{"formula": "bare W(110) surface", "case": "reaction MoO2(acac)2 → C10H13MoO6* + H* (by C-H scission; MoO2(acac)2 = bis(acetylacetonato)dioxomolybdenum) at a full inhibitor layer of bis(dimethylamino)dimethylsilane (bound by SiMe2(NMe2)2 → SiC4H12N* + C2H6N*; 1.3 per nm²), 1.48 nm² cell, gas at 10 Pa", "xc": "transition-state theory on r²SCAN+rVV10", "remark": "not checked against measurements; the inhibitors move aside, over an unknown barrier; with estimated vibrations", "log₁₀ of the Arrhenius prefactor for the surface reaction starting from the adsorbed state, in s⁻¹, at 250 °C": 13.1}
{"formula": "bare Cu(111) surface", "case": "reaction Ru(tmm)(CO)3 → Ru(tmm)(CO)2* + CO* (Ru(tmm)(CO)3 = tricarbonyl(trimethylenemethane)ruthenium) at a full inhibitor layer of trichloro(propyl)silane (bound by Si(nPr)Cl3 → SiC3H7Cl2* + Cl*; 2.0 per nm²), 1.48 nm² cell, gas at 10 Pa", "xc": "transition-state theory on r²SCAN+rVV10", "remark": "not checked against measurements; a spectator ligand has slipped on or left its metal; the inhibitors move aside, over an unknown barrier; with estimated vibrations", "log₁₀ of the Arrhenius prefactor for the surface reaction starting from the adsorbed state, in s⁻¹, at 250 °C": 12.6, "log10 of the surface reaction rate constant relative to the adsorbed state, k in s⁻¹, T = 250 °C": -5.8, "base-10 logarithm of the reverse rate coefficient in s⁻¹ at 250 °C": 11.9, "log10(forward TOF / s⁻¹) at 250 °C, without the back reaction": -14.8}
{"formula": "bare Ru(0001) surface", "case": "reaction [C6H17N2Si]* + HfCp2Me2 → Me* + [C6H17N2Si]Hf(C5H5)2Me* (HfCp2Me2 = bis(cyclopentadienyl)dimethylhafnium) at a full inhibitor layer of bis(dimethylamino)dimethylsilane (bound by SiMe2(NMe2)2 → SiC6H17N2* + ½ H2; 1.9 per nm²), 1.57 nm² cell, gas at 10 Pa", "xc": "transition-state theory on r²SCAN+rVV10", "remark": "not checked against measurements; an unconfirmed saddle; with estimated vibrations", "log₁₀ of the Arrhenius prefactor for the surface reaction starting from the adsorbed state, in s⁻¹, at 250 °C": 10.6, "log10 of the surface reaction rate constant relative to the adsorbed state, k in s⁻¹, T = 250 °C": -9.8}
{"formula": "amorphous SiO2 with 4.1 OH per nm²", "case": "reaction O-H* + MoO2Cl2 → O-MoO2Cl* + HCl at a full inhibitor layer of phenylphosphonic acid (bound by PhPO3H2 + OH* → PC6H6O3* + H2O; 3.4 per nm²), less one molecule per cell,, 1.45 nm² cell, gas at 10 Pa", "xc": "transition-state theory on r²SCAN+rVV10", "remark": "not checked against measurements; one patch of a glass that a learned potential made; the slab has a lower form; with estimated vibrations", "log₁₀ of the Arrhenius prefactor for the surface reaction starting from the adsorbed state, in s⁻¹, at 400 °C": 13.2, "log10 of the surface reaction rate constant relative to the adsorbed state, k in s⁻¹, T = 400 °C": 3.0}
{"formula": "bare Mo(110) surface", "case": "reaction Ta(NtBu)(NMe2)3 → Ta(NtBu)(NMe2)2* + NMe2* (Ta(NtBu)(NMe2)3 = (tert-butylimido)tris(dimethylamido)tantalum) at a full inhibitor layer of butanethiol (bound by BuSH → C4H9S* + ½ H2; 5.9 per nm²), less one molecule per cell,, 1.54 nm² cell, gas at 10 Pa", "xc": "transition-state theory on r²SCAN+rVV10", "remark": "not checked against measurements; from a constrained structure, not a true saddle; its electronic state is in doubt; the inhibitors move aside, over an unknown barrier; with estimated vibrations", "log₁₀ of the Arrhenius prefactor for the surface reaction starting from the adsorbed state, in s⁻¹, at 250 °C": 9.7, "log10 of the surface reaction rate constant relative to the adsorbed state, k in s⁻¹, T = 250 °C": -47.9}
{"formula": "wurtzite CoO(0001) with 5.7 bridging OH per nm² (a model of cobalt's native oxide)", "case": "reaction O-H* + Ru(cymene)(chd) → O-Ru(chd)(cymene·H)* (Ru(cymene)(chd) = (1,3-cyclohexadiene)(p-cymene)ruthenium), 1.40 nm² cell, gas at 10 Pa", "xc": "transition-state theory on r²SCAN+rVV10", "remark": "this method missed its lab check on sticking probabilities; a lower path may exist; with estimated vibrations", "log₁₀ of the Arrhenius prefactor for the surface reaction starting from the adsorbed state, in s⁻¹, at 250 °C": 12.2, "log10 of the surface reaction rate constant relative to the adsorbed state, k in s⁻¹, T = 250 °C": -4.2}
{"formula": "TiN(111) whose next N layer is entirely O, with one O in three carrying H, and with the surface product of O-H* + MoOCl4 → O-MoOCl3* + HCl", "case": "reaction MoOCl3* + H2 → MoHCl3(OH)*, 0.93 nm² cell, gas at 10 Pa", "xc": "transition-state theory on r²SCAN+rVV10", "remark": "not checked against measurements; other bonds change too; the precursor's own reaction is doubtful; with estimated vibrations", "log₁₀ of the Arrhenius prefactor for the surface reaction starting from the adsorbed state, in s⁻¹, at 250 °C": 10.4, "log10 of the surface reaction rate constant relative to the adsorbed state, k in s⁻¹, T = 250 °C": -1.2}
{"formula": "amorphous HfO2 surface bearing 6.7 OH groups per nm²", "case": "reaction HfCl4 → HfCl3* + Cl* at a full inhibitor layer of 1,2-ethanedithiol (bound by ethanedithiol + OH* → C2H5S2* + H2O; 3.3 per nm²), 1.19 nm² cell, gas at 10 Pa", "xc": "transition-state theory on r²SCAN+rVV10", "remark": "not checked against measurements; one patch of a glass that a learned potential made; with estimated vibrations", "log₁₀ of the Arrhenius prefactor for the surface reaction starting from the adsorbed state, in s⁻¹, at 250 °C": 12.7, "log10 of the surface reaction rate constant relative to the adsorbed state, k in s⁻¹, T = 250 °C": 2.2}